Simulation summary

[HSE06 hybrid DFT] rhombohedral In₂Ga₃Al₂P₇ (R3m), Ge atom occupying an Al lattice site (Ge_Al) (site 1 of 2), 16.7% Ge (remark: doubtful): calculated widest gap near the Fermi level = 0.795 eV, net spin moment of the cell = 1 μB
[HISS] RbLi2InCl6 (R-3), neutral H interstitial, 30-atom cell: calculated widest gap near the Fermi level = 3.073 eV, calculated gap between filled and empty levels = 1.785 eV, net spin moment of the cell = 1 μB, largest spin moment on one atom = 0.338 μB
[PBEsol0] GaAl3P4 (Pmm2), neutral Al-on-Ga antisite, under -0.75% of biaxial strain in the (100) plane ({110} on the underlying cubic axes), 32-atom cell: calculated widest gap near the Fermi level = 2.746 eV, calculated gap between filled and empty levels = 2.746 eV
[r2SCAN meta-GGA] Ti2TeSe6, sheet: calculated widest gap near the Fermi level = 0.381 eV, calculated gap between filled and empty levels = 0.381 eV
[DD-r²SCANH] monoclinic WO₃ (P2₁/c), As atom occupying a W lattice site (As_W) (site 2 of 2), 1 in 8: calculated widest gap near the Fermi level = 2.478 eV, calculated gap between filled and empty levels = 0.000 eV; vs observed: undoped WO3 (P21/c): band gap = 2.6 eV
[DD-r²SCANH] K3Ni2F7 (I4/mmm) (remark: not the ground state): calculated widest gap near the Fermi level = 9.616 eV, calculated gap between filled and empty levels = 9.616 eV, largest spin moment on one atom = 1.862 μB
[HSE06 hybrid DFT] pyrochlore KNbO₃, Zr atom occupying a Nb lattice site (Zr_Nb), 1 in 8: calculated widest gap near the Fermi level = 4.377 eV, calculated gap between filled and empty levels = 0.000 eV, net spin moment of the cell = 1 μB, largest spin moment on one atom = 0.067 μB
[HSE06 hybrid DFT] tetragonal K₂HgGeSe₄ (I4̄2m), I atom occupying a Se lattice site (I_Se), 1 in 16: calculated widest gap near the Fermi level = 1.638 eV, calculated gap between filled and empty levels = 0.000 eV
[DFT-LDA] trigonal HfSn₃SSe₇ (P3m1): calculated widest gap near the Fermi level = 0.381 eV, calculated gap between filled and empty levels = 0.381 eV
[HSE06 hybrid DFT] tetragonal MgZn₂Se₃ (I4̄m2), Cu atom occupying a Mg lattice site (Cu_Mg), 11.1% Cu: calculated widest gap near the Fermi level = 1.790 eV, net spin moment of the cell = 1 μB, largest spin moment on one atom = 0.407 μB
[GGA-PBEsol] Hf₃Zr₂S₂Se₈, 2D sheet: calculated widest gap near the Fermi level = 0.445 eV, calculated gap between filled and empty levels = 0.445 eV
[HSE06+D3(BJ)] Ga8Se3S5 (P1), neutral Ga vacancy (site 3 of 8), 32-atom cell: calculated widest gap near the Fermi level = 1.799 eV, calculated gap between filled and empty levels = 0.000 eV
[HSE06 hybrid DFT] monoclinic Al₅As₃Sb₂ (Cm), Bi atom occupying a Sb lattice site (Bi_Sb) (site 1 of 2), 1 in 6: calculated widest gap near the Fermi level = 1.571 eV, calculated gap between filled and empty levels = 1.571 eV
[GGA-PBEsol] rhombohedral BaTl₂Cr₂O₈ (R3̄m), neutral Tl antisite on the Cr site (Tl_Cr), 26-atom cell (remark: doubtful: the cell isn't fully relaxed): calculated widest gap near the Fermi level = 0.763 eV, calculated gap between filled and empty levels = 0.000 eV
[HSE06 hybrid DFT] Ga7BAs4Sb4 (Amm2), Zn substituting for Ga (site 3 of 5), 1 in 14: calculated widest gap near the Fermi level = 0.632 eV, calculated gap between filled and empty levels = 0.000 eV
[HSE06 hybrid DFT] rhombohedral CsCaI₃ (R3̄c): calculated widest gap near the Fermi level = 4.893 eV, calculated gap between filled and empty levels = 4.893 eV
[HSEsol] tetragonal Sr₂MnTe₂F₂ (P4̄m2), Bi atom occupying a Mn lattice site (Bi_Mn), 1 in 4: calculated widest gap near the Fermi level = 1.362 eV, calculated gap between filled and empty levels = 0.000 eV, net spin moment of the cell = 4 μB, largest spin moment on one atom = 4.559 μB
[HSE06 hybrid DFT] monoclinic LuO₂ (C2/m), Se atom occupying an O lattice site (Se_O) (next to 1 O), 1 in 16: calculated widest gap near the Fermi level = 4.458 eV, calculated gap between filled and empty levels = 4.458 eV
[HSE06 hybrid DFT] tetragonal GaAl₇P₈ (P4̄2m), neutral vacancy on the Al sublattice (V_Al) (site 3 of 4), 64-atom cell: calculated widest gap near the Fermi level = 1.083 eV, calculated gap between filled and empty levels = 0.958 eV, net spin moment of the cell = 3 μB, largest spin moment on one atom = 0.369 μB
[MS0] monoclinic ScInGaN₃ (Cm), neutral Ga self-interstitial (Gaᵢ), 36-atom cell: calculated widest gap near the Fermi level = 0.610 eV, calculated gap between filled and empty levels = 0.000 eV
[HSE06 hybrid DFT] AgSAsO (P21), neutral As-on-S antisite (site 1 of 2), 32-atom cell: calculated widest gap near the Fermi level = 1.817 eV, calculated gap between filled and empty levels = 0.000 eV
[HSE06 hybrid DFT] trigonal CoTcCl₆ (P3̄1m), neutral Tc self-interstitial (Tcᵢ), 24-atom cell: calculated widest gap near the Fermi level = 1.107 eV, calculated gap between filled and empty levels = 1.107 eV, net spin moment of the cell = 11 μB, largest spin moment on one atom = 2.616 μB
[r2SCAN meta-GGA] trigonal Cd₇HgS₂Se₆ (P3m1), neutral vacancy on the Cd sublattice (V_Cd) (site 2 of 3), 32-atom cell (remark: doubtful: the moment doesn't fit the electron count, so bands are partly filled on this k-mesh): calculated widest gap near the Fermi level = 1.024 eV, calculated gap between filled and empty levels = 0.000 eV
[r²SCAN+D3(BJ)] Ga2Se5 (I4/m): calculated widest gap near the Fermi level = 1.901 eV, calculated gap between filled and empty levels = 1.901 eV
[B3LYP] trigonal Mo₂SSe₂Te (P3m1), neutral vacancy on the S sublattice (V_S), 24-atom cell: calculated widest gap near the Fermi level = 0.743 eV, calculated gap between filled and empty levels = 0.743 eV
[DD-r²SCANH] monoclinic Cd₂Mn₃O₈ (C2/m), S atom occupying an O lattice site (S_O) (site 1 of 3), 1 in 16 (remark: not the ground state): calculated widest gap near the Fermi level = 2.587 eV, calculated gap between filled and empty levels = 2.587 eV, net spin moment of the cell = 18 μB, largest spin moment on one atom = 3.057 μB
[DD-r²SCANH] rhombohedral LiLa₂FeO₆ (R3̄) (remark: not the ground state): calculated widest gap near the Fermi level = 2.382 eV, calculated gap between filled and empty levels = 2.382 eV, largest spin moment on one atom = 2.742 μB
[HSE06 hybrid DFT] wurtzite MgTe, Sr atom occupying a Mg lattice site (Sr_Mg), 1 in 24: calculated widest gap near the Fermi level = 3.242 eV, calculated gap between filled and empty levels = 3.242 eV; vs observed: undoped MgTe (β, wurtzite, P63mc): band gap = 3.49 eV (direct)
[HSE06 hybrid DFT] orthorhombic YScO₃ (Imma): calculated widest gap near the Fermi level = 5.221 eV, calculated gap between filled and empty levels = 5.221 eV; vs observed: YScO3 (amorphous): band gap = 6.0 eV (film)
[r²SCAN+D3(BJ)] Al7P2As5 (Cm), neutral Al vacancy (site 5 of 7), 42-atom cell: calculated widest gap near the Fermi level = 1.596 eV, calculated gap between filled and empty levels = 0.000 eV
[HSE06 hybrid DFT] rhombohedral GeSb₂Te₄ (R3m), Be atom occupying a Sb lattice site (Be_Sb) (site 1 of 2), 1 in 8: calculated widest gap near the Fermi level = 0.396 eV, calculated gap between filled and empty levels = 0.000 eV
[r2SCAN meta-GGA] cubic SiN₂ (Pa3̄), Cd atom occupying a Si lattice site (Cd_Si), 1 in 16: calculated widest gap near the Fermi level = 4.212 eV, calculated gap between filled and empty levels = 0.313 eV